formula  system  theory  remark  Ge-Ge WBO (bond to leaving group)  charge of the central Ge in Knizia's intrinsic atomic orbital scheme [e]  IAO partial charge of the leaving germanium atom [e]
second transition state in the aqueous cleavage of the Ge-Ge bond of GeH(GeH3)(OH)-GeH3 (a cluster model of germanium) by NH2O⁻  3 further explicit waters, etchant at 1 mol/L, associative path; at this point: Ge-Ge breaks  ωB97M-V/SMD//B3LYP-D4  the vibrations don't confirm a saddle  0.08  0.99  -0.41